| Formula | Symmetry | System | Theory | Remark | Result |
|---|---|---|---|---|---|
| Rb4GaBr5 | I4, tetragonal | - | PBEsol | - | θD^el 135.0 K |
| Ti4Ru3Al | Pmmm, orthorhombic | - | PET-OMat-S (machine-learned potential) | - | atomic volume 15 A^3/atom |
| Nb2CuC | R-3m, rhombohedral | lattice fixed to that of Nb2AuC | HSE06 | - | calculated band gap 0.0 eV |
| BeZn2PbTe4 | P-42m, tetragonal | - | r2SCAN | without LO-TO splitting | highest-frequency Γ mode without LO–TO splitting 358 cm-1 |
| MnNi4 | Immm, orthorhombic | - | MACE-MPA-0 (machine-learned potential) | - | bulk modulus B0 166 GPa |
| Pb3CdSnS5 | R3m, rhombohedral | uniaxial [0001] strain of -1% | PBEsol | without LO-TO splitting | highest-frequency Γ mode without LO–TO splitting 242 cm-1 |
| ScIrPdIn | I-4m2, tetragonal | - | MACE-MPA-0 (machine-learned potential) | without LO-TO splitting | highest-frequency Γ mode without LO–TO splitting 210 cm-1 |
| HfNb2Si6 | C222 | - | HSEsol | - | N(E) within ~0.2 eV of EF 0.181 states/eV per atom |
| TiSiC2 | P3m1, trigonal | pressure: 9 GPa | PET-OMAD-S (machine-learned potential) | - | atomic volume 11 A^3/atom |
| Ir5Pt | Cmmm | +2% biaxial strain in the (001) plane | HSE06 | - | minimum optical phonon frequency ω_min at the Γ point (imaginary modes negative) 90.10 cm-1 |
| Mn2HgSeTe2 | Cm | - | PBEsol | not the ground state | minimum optical phonon frequency ω_min at the Γ point (imaginary modes negative) 29.30 cm-1 |
| Ca3Ag2Zn2P4 | P-3m1, trigonal | - | PET-OMat-S (machine-learned potential) | - | atomic volume 21 A^3/atom |